Calculated properties

Crystal & Space group & System & Method & Remark & Result \\
\hline
orthorhombic VCuKRbSe$_{4}$ & F222 & - & DFT (r2SCAN) & - & net magnetic moment 0.00 μB per atom \\
hexagonal Ru$_{2}$B(10$\bar{1}$1) surface & P6$_{3}$/mmc & - & DFT (r2SCAN) & - & work function 5.00 eV \\
tetragonal Al$_{7}$NaGe & P4/nmm & - & r2SCAN+rVV10 & - & formation energy -0.05 eV per atom \\
tetragonal NiKGe & P4/nmm & - & r2SCAN+rVV10 & - & shear modulus 14 GPa; Young's modulus 36 GPa \\
monoclinic PbAl$_{7}$Ga$_{7}$ZnAs$_{16}$ & C2 & - & hybrid DFT (HSE06) & - & net magnetic moment 0.00 μB per atom \\
trigonal TiNiBi$_{4}$PbBaSi$_{12}$O$_{36}$ & P312 & - & hybrid DFT (HSE06) & - & computed least direct gap 2.74 eV \\
monoclinic ReMo$_{2}$AuBi$_{4}$O$_{16}$ & P2 & - & DFT (r2SCAN) & with spin-orbit coupling & energy above competing phases 42 meV/atom \\
tetragonal Ac$_{2}$C$_{2}$N & I4$_{1}$/amd & - & r2SCAN+rVV10 & - & formation energy -0.66 eV per atom \\
Fe11O12 & P-1 & - & r2SCAN+U & - & shear modulus 68 GPa; Young's modulus 180 GPa \\
AgInGeS4 & Pnma & - & hybrid DFT (HSE06) & - & computed least direct gap 1.06 eV \\
monoclinic Hg$_{8}$Cu$_{16}$Si$_{7}$PoTe$_{32}$ & Cm & - & HSEsol & - & volume 27.9 Å³ per atom \\
tetragonal CoTc$_{2}$V$_{2}$Ti & P4$_{2}$/mmc & - & DFT (r2SCAN) & - & shear modulus 99 GPa; Young's modulus 259 GPa \\
orthorhombic In$_{2}$Ba$_{2}$Si$_{3}$O$_{10}$S & Pca2$_{1}$ & - & r2SCAN+U ΔSCF, scaled to measurement & - & estimated energy of Ce³⁺'s lowest 4f-5d absorption 3.78 eV \\
cubic Ni$_{2}$Y$_{2}$O$_{7}$(110) surface & Fd$\bar{3}$m & spin-unpolarized & DFT (r2SCAN) & may be polar & surface energy 1.51 J/m² \\
Nb5S4 & I4/m & (110) surface & DFT (r2SCAN) & - & adsorption energy of whole H2 in r2SCAN -0.34 eV \\
tetragonal Al$_{2}$Pt$_{2}$Co(001) surface & I4/mmm & - & DFT (r2SCAN) & - & surface energy 1.69 J/m² \\
InBO2 & R-3 & - & DFT (r2SCAN) & - & bulk modulus 37 GPa \\
rhombohedral Mo$_{6}$ZnS$_{14}$Cl$_{10}$ & R3m & - & r2SCAN+D4 & - & shear modulus 8 GPa; Young's modulus 21 GPa \\
monoclinic BiSrNa$_{3}$O$_{5}$ & C2/m & - & r2SCAN+rVV10 & - & formation energy -1.88 eV per atom \\
hexagonal TlAu$_{2}$TbAs$_{2}$ & P6$_{3}$/mmc & - & DFT (r2SCAN) & - & volume 24.2 Å³ per atom \\
triclinic Ta$_{4}$Ti$_{4}$Sc$_{17}$C$_{21}$(001) surface & P$\bar{1}$ & - & DFT (r2SCAN) & - & surface energy 2.01 J/m² \\
Li4Sc3Zr7Ir8Cu3Sn6Sb4 & Cm & - & DFT (r2SCAN) & - & static dielectric constant 27.1 \\
orthorhombic NbY$_{3}$O$_{7}$ & C222$_{1}$ & - & hybrid DFT (HSE06) & - & computed band gap 4.52 eV \\
orthorhombic Cd$_{2}$CO$_{3}$F$_{2}$ & Pbcn & - & hybrid DFT (HSE06) & - & computed least direct gap 4.13 eV; computed band gap with spin-orbit coupling 4.13 eV; density 5.76 g/cm³; energy above competing phases 46 meV/atom \\
olivine-type Ca$_{2}$GeS$_{4}$ & - & - & DFT (r2SCAN) & - & formation energy -1.61 eV per atom \\
hexagonal ZrMgAs$_{2}$ & P6$_{3}$mc & - & DFT (r2SCAN) & - & highest vibration at Γ, without the longitudinal shift 286 cm⁻¹ \\
triclinic Al$_{13}$MgNaTe$_{20}$ & P1 & - & DD-RSH-CAM with spin-orbit coupling & - & computed band gap 2.32 eV \\
cubic Y$_{2}$Pb$_{2}$O$_{7}$ & Fd$\bar{3}$m & - & r2SCAN, Reuss's bound at 300 K & - & Reuss bulk modulus at 300 K by r2SCAN 151.2 GPa \\
Hg2Al4SnSiAs8 & C2 & - & r2SCAN+rVV10 & - & volume 24.1 Å³ per atom \\
orthorhombic TiGeSi(010) surface & Cmcm & slab: large & RPBE & - & adsorption energy of H by RPBE 0.13 eV \\
monoclinic Ta$_{2}$LaO$_{6}$(10$\bar{1}$) surface & C2/m & - & DFT (r2SCAN) & - & work function 2.07 eV \\
tetragonal Ir$_{8}$Sr$_{3}$NaKSi$_{8}$ & I4mm & - & DFT (r2SCAN) & - & bulk modulus 67 GPa \\